## Ba$_4$Hf$_3$TiO$_{12}$ (Im-3m)
r²SCAN results
ion-clamped dielectric constant: 4.69
lowest optical phonon frequency ω$_{opt}$(Γ): 19 1/cm
highest zone-centre phonon wavenumber with the longitudinal-optical (LO) correction: 803 1/cm
mean infrared-active phonon frequency: 19 1/cm

## PdAuBe (P4/mmm)
r²SCAN results
theoretical bandgap: 0.00 eV

## ThSeS (Pnma)
HSE06 results
E$_{form}$: -2.17 eV/atom

## YPaAl$_2$C$_3$ (P2/m)
r²SCAN results
current spin polarization (I$_{maj}$ − I$_{min}$)/(I$_{maj}$ + I$_{min}$): 0.0 %
smallest principal value of the plasma frequency tensor: 1.13 eV
intraband plasma frequency maximised over crystal directions: 3.02 eV
ρλ: 46.5 10⁻¹⁶ Ω m²
(ρλ)_min (best transport axis): 30.0 10⁻¹⁶ Ω m²
ρ$_{0λ}$ along the worst transport axis: 110.8 10⁻¹⁶ Ω m²

## BaSm$_2$NiO$_5$ (Immm)
r²SCAN+U results
remark: 4f moments left out
site magnetic moment (max.): 1.61 μ_B
spontaneous magnetization: 0.00 T
ferromagnetic stabilization energy relative to the lowest competing magnetic order: -54 meV per magnetic atom

## SrTeS3 (P2_12_12_1)
r²SCAN results
crystal density: 3.68 g/cm3
decomposition energy ΔE$_d$ (compound minus competing phases): 28 meV atom⁻¹
energy of cohesion: 3.56 eV/atom

## SrPbF6 (R-3)
GGA-PBEsol results
net magnetization: 0.00 Bohr magnetons per atom

## TiBe (Cmcm)
r²SCAN results
volume per atom: 13.0 Å3/atom

## HoAu4 (I4/m)
r²SCAN results
E$_{form}$: -0.64 eV/atom

## LuNiOsSi$_2$ (I-4m2)
r²SCAN results
intraband plasma energy at the r2SCAN level: 4.36 eV
r2SCAN square-wire resistivity ρ (w = 8 nm, T = 300 K): 25.1 μΩ cm
r2SCAN electron-phonon resistivity at 77 K in the Ziman approximation: 2.66 μΩ cm
temperature coefficient of resistivity (TCR) due to electron-phonon scattering at 300 K, calculated with r2SCAN: 0.38 % per K
Drude relaxation time at 300 K (r2SCAN): 14.6 fs
resistivity anisotropy ρ$_{max}$/ρ$_{min}$ (r2SCAN): 1.75

## Na$_2$InSn (P4/mmm)
r²SCAN+rVV10 results
net magnetization: 0.00 Bohr magnetons per atom

## rhombohedral K$_2$Sn$_2$O$_3$
r²SCAN results
crystal density: 4.06 g/cm3
energy of cohesion: 3.98 eV/atom
lab value: density 3.98 g/cm³ (rhombohedral)